Simulation summary

Calculations on a surface Ni atom (bonded to 5 Si, and to Ta of the adsorbate; 0.2 Å below the adsorbate-free surface's top heavy atom) beside reacted TaCl5 (split into Cl3Ta (on Ni and Si) and 2 × Cl (on Si)) on bare NiSi(010), in the setting Pnma, whose b is the shortest axis (coverage 0.89 per nm²) with r2SCAN on r2SCAN+rVV10 geometries (remark: the thin slab distorts; the surface is metastable, as it has a lower form; other products may be lower) yield a net Bader charge of the nickel atom in the ground state of -0.54 e and a net Bader charge of the core-ionized nickel atom, core-hole charge included of -0.18 e.